DFT results

Task: estimate the harmonic transition-state theory on r2SCAN+rVV10//rev-vdW-DF2 result for N2H4* dissociation to NH2NH* and H* on the Mo(110) surface at a Cp precoverage of 2.3 nm⁻² (1.75 nm² cell) (remark: the same calculation in rev-vdW-DF2 missed its lab check on clean surfaces' barriers; the barrier may be too high, as the path starts above the reactants' lowest state; any barrier to entering the layer is left out).
Answer: log10 of the reactive sticking probability at 300 °C, assuming no blocking by the layer 0.0

Q: What does r2SCAN+rVV10//rev-vdW-DF2 give for the Si-terminated C49-TiSi2(021) slab (cell edges a < c < b) with adsorbed N2 (remark: the same calculation in rev-vdW-DF2 missed its lab check)?
A: The adsorption energy (negative values indicate binding) is -0.36 eV and the formation energy referenced to gas-phase NH3 and H2 is 1.62 eV.

Task: estimate the PBEsol ΔSCF on r2SCAN+rVV10 geometries result for a Ru atom (bonded to 7 C, and to 2 Al of the surface) of intact adsorbed tricarbonyl(1,3-cyclohexadiene)ruthenium on clean RuAl(110) (coverage 1.00 per nm²) (remark: its lab check passed, but had no case like this; its calibration, in a metal, may not carry over; less sure for a transition metal in a compound).
Answer: Ru 3d5/2 core-level binding energy (CLBE, Fermi-level reference, aligned to one measured peak) 280.22 eV

Q: What does DFT (r2SCAN) give for an O atom (bonded to 1 In and 2 Ga; 3.25 Å from the defect) at interstitial H (charge -1; as a hydroxyl; nearest metals In at 2.6 Å, In at 2.7 Å, Ga at 2.9 Å, Ga at 3.0 Å and Ga at 3.2 Å) in amorphous In-Ga oxide (In:Ga = 1:2) (remark: such values missed their lab check; a learned potential made the glass; metals trap two of the electrons, and in HSE06 such forms are almost never as stable as charge +1; includes a lasting rearrangement of the glass)?
A: The ¹⁷O quadrupole coupling C_Q (eQV_zz/h) is 3.29 MHz and the electric field gradient asymmetry parameter is 0.63.

Task: estimate the DFT (r2SCAN) result for an In atom (bonded to 5 O; 3.13 Å from the defect) at interstitial H (charge -1; as a hydroxyl; nearest metals In at 2.6 Å, In at 2.7 Å, In at 2.8 Å, In at 2.9 Å and In at 3.1 Å) in indium gallium oxide (amorphous, 3 In per 1 Ga) (remark: such values missed their lab check, which had only other elements; a learned potential made the glass; it may ionize in a larger cell; metals trap two of the electrons, and in HSE06 such forms are almost never as stable as charge +1).
Answer: ¹¹⁵In quadrupolar coupling constant C_Q 74 MHz and electric field gradient asymmetry parameter 0.80

Q: What does transition-state theory on ωB97M(2)//PBE0-D3(BJ) give for the gas-phase reaction PdCp(allyl) + HF → PdCpF + propene (remark: not checked against measurements; the saddle lies below the separated products; a ground state's spin is unsure; the products need a change of spin; the barrier from the reactants' complex may be much higher)?
A: The log10 of the rate per molecule in s⁻¹ at a co-reactant partial pressure of 100 Pa and 200 °C is -7.9, the log10 of the rate per molecule in s⁻¹ at a co-reactant partial pressure of 100 Pa and 300 °C is -6.0 and the log10 of the rate per molecule in s⁻¹ at a co-reactant partial pressure of 100 Pa and 400 °C is -4.7.

Task: estimate the ωB97M-V//ωB97X-D3(BJ) result for the gas-phase dissociation Ru(MeCp)(dmpd)⁺ → Ru(dmpd) + MeCp⁺ (dmpd: 2,4-dimethylpentadienyl) (remark: not checked against measurements; a ground state's spin is unsure).
Answer: 0 K dissociation energy 6.80 eV

Q: What does BEEF-vdW on rescaled rev-vdW-DF2 geometries give for the Sc-terminated ScSi(010) slab with W substituted at one Sc site 4.8 Å below the surface (axes c < a < b) (remark: the same calculation in rev-vdW-DF2 missed its lab check on pure metals; run without spin, though it may be magnetic)?
A: The substitutional formation energy E_form (W supplied by solid tungsten, Sc removed to solid scandium) is 1.90 eV.

Q: What does CCSD(T)//ωB97X-D3(BJ) give for the gas-phase dissociative electron attachment e⁻ + SiCpH3 → SiH3⁻ + Cp (remark: not checked against measurements)?
A: The reaction threshold energy from thermochemistry at 0 K is 1.64 eV.

Q: What does PBE0-D3(BJ)//ωB97X-D3(BJ) give for the gas-phase dissociative electron attachment e⁻ + AlH(NMe2)2 → Al(NMe2)2⁻ + H (remark: not checked against measurements)?
A: The reaction threshold energy from thermochemistry at 0 K is 2.41 eV.

Q: What does PBE0-D3(BJ)/SMD//B3LYP-D4 give for the aqueous cleavage of the Si-H bond of Si(SiH3)(NH2)(OH)-H (a cluster model of silicon with nitrogen) by HF2⁻ (3 further explicit waters, etchant at 1 mol/L, an alternative to the lowest path found, associative path) (remark: this method missed its lab check)?
A: The effective activation Gibbs energy at 25 °C (maximum rise above the lowest preceding minimum, reactants included) is 72.5 kJ mol⁻¹.

Q: What does rev-vdW-DF2//r2SCAN+rVV10 give for the reaction [C2H5O]* + MoCl5 → Cl* + [C2H5O]MoCl4 at a full inhibitor layer of ethanol (bound by EtOH + OH* → C2H5O* + H2O; 4.7 per nm²) on amorphous Ta2O5 with 4.7 OH per nm² (1.27 nm² cell) (remark: not checked against measurements; one patch of a glass that a learned potential made; the slab has a lower form)?
A: The reaction energy from the separated reactants to the separated products is -0.14 eV.

Task: estimate the r2SCAN+rVV10 result for HfO2 (polar orthorhombic, Pca2_1) co-doped with Al on 6.25% and Sc on 6.25% of cation sites, with charge-compensating vacancies on 3.12% of the O sublattice (stress-free, one quasi-random Hf28Al2Sc2O62 cell) (remark: not checked against measurements).
Answer: unit-cell parameter a 5.185 angstrom, unit-cell dimension along the b axis 5.019 angstrom and unit-cell dimension along the c axis 5.040 angstrom

Task: estimate the ωB97M-V/C-PCM//B3LYP-D4 result for the aqueous cleavage of the Si-O bond of Si(OH)3-OSi(OH)F2 (a cluster model of SiO2) by OH⁻ (3 further explicit waters, etchant at 1 mol/L, associative path) (remark: this method missed its lab check).
Answer: G(reactant complex) − G(separated reactants) at 25 °C -57.8 kJ mol⁻¹, Gibbs activation energy ΔG‡ of TS1 measured from the separate reactants (2 H transfers with formation of the Si-O bond, 25 °C) 15.7 kJ mol⁻¹, free energy of the adduct intermediate relative to the isolated reactants at 25 °C -31.1 kJ mol⁻¹, ΔG_TS2 relative to the free reactants (Si-O breaking, T = 25 °C) -10.1 kJ mol⁻¹ and Gibbs free energy of the product complex relative to the separated reactants at 25 °C -47.7 kJ mol⁻¹

Task: estimate the r2SCAN+rVV10 result for a freestanding ZrO2 membrane with (100) faces and 6 cation layers, derived from the polar oIII polymorph (Pca2_1) (polar axis c, at +1.5% biaxial strain, bare) (remark: not checked against measurements; it may have no barrier to the lower form; only metastable).
Answer: surface energy per unit area (mean of both faces, relative to the equally strained crystal) 1.74 J m⁻², energy difference ΔE relative to the undeformed monoclinic (P21/c) bulk crystal 535.6 meV per cation, ΔE above the lowest-energy configuration found for the same film 36 meV per cation and size of the vacuum-level shift from one face to the other 0.00 eV

Q: What does r2SCAN+rVV10 give for Cd-doped m-Hf0.5Zr0.5O2 (P21/c), 6.25 cat% Cd, with 3.12% compensating O vacancies (stress-free, one quasi-random Hf15Zr15Cd2O62 cell) (remark: not checked against measurements)?
A: The energy above the polar orthorhombic phase (Pca2_1) is -33.2 meV per formula unit.

Q: What does DFT (r2SCAN) give for interstitial Cl in Pt (space group Fm-3m) (most stable site, Cl next to 4 Pt) (remark: run without spin, though r2SCAN would give the crystal moments; rough, from a coarse k-mesh)?
A: The trace of the relaxation volume tensor is 25.7 Å³.

Task: estimate the ωB97M-V/SMD//B3LYP-D4 result for the HF-assisted hydrolysis of the Si–Cl bond in SiCl3-Cl in aqueous solution (3 further explicit waters, etchant at 1 mol/L, associative path) (remark: this method missed its lab check).
Answer: effective activation Gibbs energy at 25 °C (maximum rise above the lowest preceding minimum, reactants included) 57.5 kJ mol⁻¹ and log10 k (Eyring, per bond, k in s⁻¹, 25 °C, 1 M etchant) 2.7

Task: estimate the DFT (r2SCAN) result for rocksalt-structured AlN with 4.17% of its cation sites taken by Zn and 4.17% by Zr (stress-free, one quasi-random Al44Zn2Zr2N48 cell) (remark: the same calculation in HSE06 missed its lab check).
Answer: computed band-gap energy (counting any defect levels) 3.07 eV

Q: What does RPBE//rev-vdW-DF2 give for the dissociation of adsorbed Si2H6 to adsorbed SiH3SiH2 and H on Rh(111) with 1.9 preadsorbed acetylacetonate ligands per nm² (1.57 nm² cell, acac: acetylacetonate) (remark: an adsorbed state may be short-lived; only a state on top of the layer, and a chemisorbed one may have been missed; it may split as it lands; the saddle is mainly another motion than the bond's breaking; the reactant is unbound in this method, so this means little)?
A: The reaction barrier measured from the adsorbed reactant is 0.98 eV.

Task: estimate the r2SCAN ΔSCF on r2SCAN+rVV10 geometries result for an N atom (bonded to H, N and C; donating an H bond to O) of intact adsorbed benzotriazole on amorphous Al2O3 with 7.2 OH groups/nm² (coverage 0.90 per nm²) (remark: its lab check passed, but had no case like this; one small patch, and a learned potential made the glass; the surface is metastable, as it has a lower form).
Answer: N 1s core ionization energy (relative to the vacuum level of the surface with no adsorbate, calibrated using one experimental peak) 406.37 eV

Task: estimate the PBEsol + Landauer transport result for C at an interstitial site of the asymmetric 104° (2 -3 5)/(-1 0 -1) grain boundary in NiSi with the MnP structure (site ranked 47 of 147 from the most stable by a learned potential, 0.79 solute atoms per nm²) (remark: the same calculation in r2SCAN missed its lab check on pure metals' clean boundaries; the solute changed the boundary's structure; may depend on the cell's size; may not be converged).
Answer: solute contribution to the specific grain boundary resistance 0.060 fΩ m², resistance–area product (RA) 1.91 fΩ m², average reflection probability R for electrons incident from the (2 -3 5) grain 51.9 %, average reflection probability R for electrons incident from the (-1 0 -1) grain 55.5 % and Landauer conductance per unit area 0.2810 ×10¹⁵ S/m²

Task: estimate the ωB97M-V//PBE0-D3(BJ) result for the gas-phase reaction Al(CH3)I2 → AlI + CH3I (remark: this method missed its lab check on main-group barriers; the program warned about an electronic state).
Answer: transition-state enthalpy relative to reactants at 298 K, one step 386.4 kJ mol⁻¹

Task: estimate the DFT (r2SCAN) result for S substituting for Si at the coincidence interface of tetragonal MoSi2(110) with bcc Ta(110) (substituting on the most open Si site, one solute atom per 1.06 nm², matched at 3:7 surface cells, rotated by 24.7°, Ta strained by 1.4% and -3.1%) (remark: not checked against measurements; an idealized interface, with no sites tried inside the Ta).
Answer: solute binding energy relative to a substitutional site in bulk MoSi2, negative if bound -1.01 eV